We ran r²SCAN on WMo3 (space group Fm-3m) and found that its net moment is 0.00 μB/atom.
When ZnGaAsS (space group R3m) is calculated with GGA-PBEsol, the net moment is 0.00 μB/atom.